Simulation summary

RPBE run on bulk diffusion of Co in fcc Ir (remark: the same calculation in r2SCAN missed its lab check) finished: E_m(Co_Ir–V_Ir) = 2.23 eV